1. clean C54 TiSi2(001) versus amorphous SiO2 with 4.1 OH groups per nm², initial uptake of tricarbonyl(trimethylenemethane)ruthenium after the inhibitor acetylacetone (enol) (100 Pa; a full layer wherever it stays), at 10 Pa precursor: transition-state theory on optB88-vdW//r2SCAN+rVV10 (no better than guessing on published processes) (remark: r2SCAN+rVV10 missed its lab check on sticking probabilities; first steps on ideal surfaces, not a film's selectivity; one patch of a glass that a learned potential made; the limits are for a further step that takes 1 s or no time; the reference surface relaxed to a lower form; the slab has a lower form; this approach missed its lab check on selectivity; uptake on TiSi2(001) is rough) lower-bound log₁₀ uptake-rate ratio, TiSi2(001)/SiO2, at 150 °C -25.9, lower-bound log₁₀ uptake-rate ratio, TiSi2(001)/SiO2, at 250 °C -21.2, lower-bound log₁₀ uptake-rate ratio, TiSi2(001)/SiO2, at 350 °C -17.9, upper end of the estimated range of log10 of the TiSi2(001)-to-SiO2 uptake rate ratio at 150 °C -24.5, upper end of the estimated range of log10 of the TiSi2(001)-to-SiO2 uptake rate ratio at 250 °C -17.9, upper end of the estimated range of log10 of the TiSi2(001)-to-SiO2 uptake rate ratio at 350 °C -14.0